Computed values

Y3ScSb2 (space group Immm) / r2SCAN+rVV10 / cell volume per atom: 26.8 Å3/atom
tetragonal NpCr2Si2C (space group P4/mmm) / r2SCAN / cell volume per atom: 14.1 Å3/atom
monoclinic La8Zn2Ga (space group C2/m) / r2SCAN / cell volume per atom: 30.9 Å3/atom
cubic Pt7Sn (space group Fm-3m) / r2SCAN / cell volume per atom: 15.8 Å3/atom
tetragonal K5CdF8 (space group I-4) / r2SCAN / cell volume per atom: 15.9 Å3/atom
triclinic PdAg2Au2 (space group P-1) / r2SCAN / cell volume per atom: 16.9 Å3/atom
tetragonal Ba2BeN2 (space group I4/mmm) / r2SCAN / cell volume per atom: 20.4 Å3/atom
orthorhombic Ca3Mg8Zn3 (space group Immm) / r2SCAN / cell volume per atom: 24.3 Å3/atom
tetragonal La4CuAg3 (space group P4/mmm) / r2SCAN / cell volume per atom: 26.9 Å3/atom
rhombohedral LaInS2 (space group R3m) / r2SCAN+rVV10 / cell volume per atom: 28.7 Å3/atom
orthorhombic Cs3GaBi2 (space group Ibam) / r2SCAN+rVV10 / cell volume per atom: 46.1 Å3/atom
Cs2GaTiBr6 (space group Immm) / r2SCAN+U+rVV10 / cell volume per atom: 33.7 Å3/atom
orthorhombic Rb2BiF5 (space group Pnma) / r2SCAN / cell volume per atom: 18.6 Å3/atom
tetragonal Ca2Rh4PdSb3 (space group P-4m2) / r2SCAN / cell volume per atom: 20.2 Å3/atom
orthorhombic AgPb2NpS5 (space group Cmc21) / r2SCAN+rVV10 / cell volume per atom: 24.2 Å3/atom
monoclinic Hf2Nb3Ge4 (space group P21/c) / r2SCAN / cell volume per atom: 17.3 Å3/atom
monoclinic Hg2SnCl6 (space group C2/c) / r2SCAN+rVV10 / cell volume per atom: 29.0 Å3/atom
triclinic C14H12N2O4SZn (space group P-1) / r2SCAN+rVV10 / cell volume per atom: 9.4 Å3/atom
rhombohedral Ti2V3Cr (space group R-3m) / r2SCAN / cell volume per atom: 14.7 Å3/atom
triclinic GaPO2S2 (space group P1) / r2SCAN / cell volume per atom: 19.2 Å3/atom
monoclinic Na3LaBi2S6 (space group C2/m) / r2SCAN / cell volume per atom: 24.4 Å3/atom
monoclinic Ba2Pd6SnGe (space group C2/m) / r2SCAN / cell volume per atom: 22.9 Å3/atom
trigonal Pt2Zn2Ga (space group P-3m1) / r2SCAN / cell volume per atom: 16.2 Å3/atom
cubic Ag3Sb4F24 (space group I-43d) / r2SCAN / cell volume per atom: 15.2 Å3/atom
tetragonal MgHfAgIn (space group P4mm) / r2SCAN / cell volume per atom: 20.1 Å3/atom
monoclinic ZnInTiF6 (space group C2/c) / r2SCAN+U / cell volume per atom: 16.6 Å3/atom
rhombohedral CaNpCl6 (space group R-3) / r2SCAN+rVV10 / cell volume per atom: 28.1 Å3/atom
NaCuPdF6 (space group P42nm) / r2SCAN+U / cell volume per atom: 12.4 Å3/atom
monoclinic Ca5Cu4 (space group P21/c) / r2SCAN / cell volume per atom: 25.3 Å3/atom
monoclinic Hf2TiNiPd3As4 (space group Pm) / r2SCAN / cell volume per atom: 17.1 Å3/atom
hexagonal Mg2NiSn (space group P63/mmc) / r2SCAN / cell volume per atom: 18.1 Å3/atom
YFeAl2 (space group Cmcm) / r2SCAN / cell volume per atom: 18.4 Å3/atom